Computed values

According to r²SCAN, As2SeTe2 (space group R-3m) has a theoretical bandgap energy of 0.60 eV. When As2SeTe2 (amorphous) is measured, the optical gap is 0.89 eV (optical absorption edge). At the SevenNet-0 (machine-learned potential) level, VMoCo8 (space group P4/m) shows a shear modulus (VRH average) of 62.77 GPa, an E_VRH of 172.5 GPa, an elastic stiffness coefficient c11 of 299.3 GPa, an elastic stiffness coefficient c12 of 187.0 GPa, an elastic stiffness coefficient c13 of 204.0 GPa and an elastic stiffness coefficient c33 of 270.7 GPa. At the SOGGA level, HfSe (space group P63/mmc) shows a formation enthalpy of -1.23 eV per atom. According to r²SCAN, MgC4O4 (space group I41/amd) has a V/N of 11.3 Å³ per atom.